Calculations on an In atom (bonded to 6 O; to 5 O without the defect; 2.75 Å from the defect) at interstitial H (charge -1; as a hydroxyl; nearest metals Zn at 2.3 Å, Zn at 2.4 Å, In at 2.5 Å, In at 2.7 Å and In at 3.3 Å) in amorphous In-Ga-Zn-O (In:Ga:Zn = 2:1:2) with LAK on r²SCAN geometries (remark: such values missed their lab check, which had only other elements; a learned potential made the glass; metals trap two of the electrons, and in HSE06 such forms are almost never as stable as charge +1; includes a lasting rearrangement of the glass) yield a quadrupole coupling C_Q of ¹¹⁵In of 180 MHz.
With LAK on r²SCAN geometries, we obtain for an In atom (bonded to 6 O; 3.72 Å from the defect) at an O vacancy holding one H (charge +1; as H on metal; the missing O was bonded to 4 Zn; nearest metals Zn at 1.7 Å, Zn at 2.0 Å, Zn at 2.4 Å, Zn at 2.6 Å and Zn at 3.4 Å) in non-crystalline In-Zn oxide of metal composition In:Zn = 1:3 (remark: such values missed their lab check, which had only other elements; a learned potential made the glass; includes a lasting rearrangement of the glass) a quadrupole coupling C_Q of ¹¹⁵In of -127 MHz.
With r²SCAN, we obtain for an In atom (neighbours O at 2.09, 2.13, 2.18, 2.18 and 2.18 Å; H at 1.87 Å; nearest metal In at 3.13 Å; 1.87 Å from the defect) at an O vacancy holding one H (charge -1; as H on metal; the missing O was bonded to 3 In; nearest metals In at 1.9 Å, In at 2.0 Å, In at 2.4 Å, In at 2.7 Å and Zn at 4.0 Å) in amorphous In-Zn oxide (In:Zn = 5:1) (remark: such values missed their lab check, which had only other elements; a learned potential made the glass; the structure isn't a minimum in HSE06; it may ionize in a larger cell; metals trap two of the electrons, and in HSE06 such forms are almost never as stable as charge +1) a quadrupole coupling C_Q of ¹¹⁵In of 152 MHz and a field-gradient asymmetry η of 0.78.
With r²SCAN, we obtain for an In atom (with a share of the trapped electrons; neighbours O at 2.19, 2.25 and 2.28 Å; nearest metal In at 2.80 Å; 1.86 Å from the defect) at an O vacancy (charge 0; the missing O was bonded to 2 In and 1 Ga; nearest metals In at 1.9 Å, In at 1.9 Å, Ga at 3.0 Å, In at 3.1 Å and Ga at 3.5 Å) in amorphous InGaZnO4 (remark: such values missed their lab check, which had only other elements; a learned potential made the glass) a quadrupole coupling C_Q of ¹¹⁵In of -315 MHz and a field-gradient asymmetry η of 0.25.
Calculations on an In atom (bonded to 6 O; 3.52 Å from the defect) at interstitial H (charge -1; as a hydroxyl; nearest metals Zn at 2.4 Å, Ga at 2.5 Å, Zn at 3.0 Å, In at 3.2 Å and Ga at 3.3 Å) in amorphous In-Ga-Zn-O (In:Ga:Zn = 4:2:3) with r²SCAN (remark: such values missed their lab check, which had only other elements; a learned potential made the glass; it may ionize in a larger cell; metals trap two of the electrons, and in HSE06 such forms are almost never as stable as charge +1; includes a lasting rearrangement of the glass) yield a quadrupole coupling C_Q of ¹¹⁵In of -340 MHz and a field-gradient asymmetry η of 0.66.
With LAK on r²SCAN geometries, we obtain for an In atom (bonded to 5 O; 3.86 Å from the defect) at interstitial H (charge +1; as a hydroxyl; nearest metals Zn at 2.3 Å, Zn at 2.4 Å, Zn at 2.4 Å, In at 2.5 Å and Zn at 2.6 Å) in amorphous In-Ga-Zn oxide (In:Ga:Zn = 1:1:4) (remark: such values missed their lab check, which had only other elements; a learned potential made the glass; includes a lasting rearrangement of the glass) a quadrupole coupling C_Q of ¹¹⁵In of 313 MHz.
Calculations on an In atom (bonded to 5 O; 3.11 Å from the defect) at an O vacancy (charge 0; the missing O was bonded to 3 In and 1 Zn; nearest metals In at 1.2 Å, Zn at 2.1 Å, In at 2.3 Å, In at 3.1 Å and In at 3.2 Å) in non-crystalline In-Zn oxide of metal composition In:Zn = 1:2 with HSE06 on r²SCAN geometries (remark: such values missed their lab check, which had only other elements; a learned potential made the glass; the structure isn't a minimum in HSE06) yield a quadrupole coupling C_Q of ¹¹⁵In of 196 MHz.
Calculations on an In atom (bonded to 6 O at 2.07 to 2.57 Å) in non-crystalline In-Ga oxide of metal composition In:Ga = 1:1 (pristine structure from quench run 2) with HSE06 on r²SCAN geometries (remark: such values missed their lab check, which had only other elements; a learned potential made the glass; the sign means little, as η is near 1) yield a quadrupole coupling C_Q of ¹¹⁵In of -233 MHz.
Calculations on an In atom (bonded to 6 O; 3.96 Å from the defect) at an O vacancy holding one H (charge +1; as H on metal; the missing O was bonded to 3 In; nearest metals In at 1.9 Å, In at 2.2 Å, In at 2.8 Å, In at 3.3 Å and In at 3.6 Å) in amorphous In-Ga-Zn-O (In:Ga:Zn = 10:1:1) with r²SCAN (remark: such values missed their lab check, which had only other elements; a learned potential made the glass) yield a quadrupole coupling C_Q of ¹¹⁵In of 164 MHz and a field-gradient asymmetry η of 0.62.
With r²SCAN, we obtain for an In atom (with a share of the trapped electrons; neighbours O at 2.16, 2.20, 2.30 and 2.37 Å; nearest metal In at 2.81 Å; 4.07 Å from the defect) at interstitial H (charge -1; as a hydroxyl; nearest metals In at 2.6 Å, In at 2.7 Å, In at 3.0 Å, In at 3.0 Å and In at 3.1 Å) in amorphous In-Ga-Zn oxide (In:Ga:Zn = 3:1:2) (remark: such values missed their lab check, which had only other elements; a learned potential made the glass; the structure isn't a minimum in HSE06; it may ionize in a larger cell; metals trap two of the electrons, and in HSE06 such forms are almost never as stable as charge +1; includes a lasting rearrangement of the glass) a quadrupole coupling C_Q of ¹¹⁵In of 259 MHz and a field-gradient asymmetry η of 0.79.
With LAK on r²SCAN geometries, we obtain for an In atom (bonded to 5 O; 3.93 Å from the defect) at an O vacancy (charge 0; the missing O was bonded to 4 In; nearest metals In at 1.8 Å, In at 2.0 Å, In at 2.6 Å, In at 3.0 Å and In at 3.7 Å) in amorphous In₂O₃ (remark: such values missed their lab check, which had only other elements; a learned potential made the glass; it may ionize in a larger cell) a quadrupole coupling C_Q of ¹¹⁵In of -245 MHz.
With HSE06 on r²SCAN geometries, we obtain for an In atom (bonded to 6 O at 2.08 to 2.34 Å) in amorphous In-Ga-Zn-O (In:Ga:Zn = 2:1:1) (pristine structure from quench run 2) (remark: such values missed their lab check, which had only other elements; a learned potential made the glass) a quadrupole coupling C_Q of ¹¹⁵In of -175 MHz.
With HSE06 on r²SCAN geometries, we obtain for an In atom (bonded to 5 O; 3.65 Å from the defect) at interstitial H (charge -1; as a hydroxyl; nearest metals Zn at 2.5 Å, Zn at 2.5 Å, Zn at 2.6 Å, In at 2.7 Å and In at 2.7 Å) in amorphous In-Ga-Zn-O (In:Ga:Zn = 2:1:3) (remark: such values missed their lab check, which had only other elements; a learned potential made the glass; metals trap two of the electrons, and in HSE06 such forms are almost never as stable as charge +1; includes a lasting rearrangement of the glass; the sign means little, as η is near 1) a quadrupole coupling C_Q of ¹¹⁵In of -243 MHz.
With r²SCAN, we obtain for an In atom (bonded to 5 O; to 6 O without the defect; 2.31 Å from the defect) at an O vacancy (charge 0; the missing O was bonded to 1 In and 3 Zn; nearest metals Zn at 1.4 Å, Zn at 1.8 Å, Zn at 1.9 Å, In at 2.3 Å and Zn at 3.0 Å) in non-crystalline In-Zn oxide of metal composition In:Zn = 1:1 (remark: such values missed their lab check, which had only other elements; a learned potential made the glass; the sign means little, as η is near 1) a quadrupole coupling C_Q of ¹¹⁵In of 165 MHz and a field-gradient asymmetry η of 0.94.
Calculations on an In atom (bonded to 6 O at 2.14 to 2.45 Å) in amorphous In-Ga-Zn-O (In:Ga:Zn = 5:1:3) (pristine structure from quench run 4) with LAK on r²SCAN geometries (remark: such values missed their lab check, which had only other elements; a learned potential made the glass) yield a quadrupole coupling C_Q of ¹¹⁵In of -85 MHz.
With HSE06 on r²SCAN geometries, we obtain for an In atom (bonded to 5 O; 3.56 Å from the defect) at an O vacancy holding two H (charge 0; as two H on metals; the missing O was bonded to 4 Ga; nearest metals Ga at 1.6 Å, Ga at 2.1 Å, Ga at 2.3 Å, Ga at 2.3 Å and Ga at 3.2 Å) in non-crystalline In-Ga oxide of metal composition In:Ga = 1:2 (remark: such values missed their lab check, which had only other elements; a learned potential made the glass) a quadrupole coupling C_Q of ¹¹⁵In of -278 MHz.
Calculations on an In atom (bonded to 6 O at 2.05 to 2.27 Å) in amorphous In-Ga-Zn-O (In:Ga:Zn = 4:1:1) (pristine structure from quench run 2) with r²SCAN (remark: such values missed their lab check, which had only other elements; a learned potential made the glass) yield a quadrupole coupling C_Q of ¹¹⁵In of -133 MHz and a field-gradient asymmetry η of 0.41.
With r²SCAN with semicore states, we obtain for an In atom (bonded to 5 O at 2.04 to 2.24 Å) (the higher in coupling of 2 such) in amorphous In-Zn oxide (In:Zn = 2:1) (defect-free, quenched sample 2) (remark: such values missed their lab check, which had only other elements; a learned potential made the glass) a quadrupole coupling C_Q of ¹¹⁵In of 186 MHz.
With r²SCAN with semicore states, we obtain for an In atom (bonded to 5 O at 2.09 to 2.20 Å) in amorphous In-Ga-Zn oxide (In:Ga:Zn = 5:1:6) (defect-free, quenched sample 1) (remark: such values missed their lab check, which had only other elements; a learned potential made the glass) a quadrupole coupling C_Q of ¹¹⁵In of 405 MHz.
With r²SCAN, we obtain for an In atom (bonded to 5 O and 1 H; to 6 O without the defect; 2.36 Å from the defect) at an O vacancy holding one H (charge -1; as H on metal; the missing O was bonded to 3 In and 1 Ga; nearest metals Ga at 1.3 Å, In at 1.7 Å, In at 2.6 Å, In at 2.6 Å and In at 3.7 Å) in non-crystalline In-Ga oxide of metal composition In:Ga = 3:1 (remark: such values missed their lab check, which had only other elements; a learned potential made the glass; metals trap two of the electrons, and in HSE06 such forms are almost never as stable as charge +1) a quadrupole coupling C_Q of ¹¹⁵In of 168 MHz and a field-gradient asymmetry η of 0.48.
With LAK on r²SCAN geometries, we obtain for an In atom (bonded to 6 O at 2.06 to 2.49 Å) in amorphous In-Ga-Zn-O (In:Ga:Zn = 1:1:2) (pristine structure from quench run 2) (remark: such values missed their lab check, which had only other elements; a learned potential made the glass) a quadrupole coupling C_Q of ¹¹⁵In of 387 MHz.
Calculations on an In atom (neighbours O at 2.01, 2.18, 2.25, 2.49 and 2.58 Å; H at 1.82 Å; nearest metal In at 3.04 Å; 1.82 Å from the defect) at an O vacancy holding two H (charge 0; as two H on metals; the missing O was bonded to 3 In; nearest metals In at 2.1 Å, In at 2.1 Å, In at 2.1 Å, Ga at 3.2 Å and Zn at 3.7 Å) in amorphous In-Ga-Zn-O (In:Ga:Zn = 1:2:1) with HSE06 on r²SCAN geometries (remark: such values missed their lab check, which had only other elements; a learned potential made the glass) yield a quadrupole coupling C_Q of ¹¹⁵In of -459 MHz and a field-gradient asymmetry η of 0.51.